Computed values

* isolated Ir impurity on an outermost-layer site of the (111) surface of ferromagnetic Ni: rev-vdW-DF2 (remark: this method missed its lab check on pure metals) Ir-on-Ni substitutional formation energy E_form with chemical potentials from the elemental solids (Ni ferromagnetic) 0.10 eV, segregation energy ΔE_seg referenced to a like site 4.0 Å beneath the surface (negative values favour this site) -0.05 eV